Task: estimate the r2SCAN meta-GGA result for a vanadium dopant on a Hf site (9-fold site) in orthorhombic PtMoHf<sub>2</sub>Si<sub>2</sub> (space group Pmn2<sub>1</sub>) (1 out of 8).
Answer: energy of substitution 1.34 eV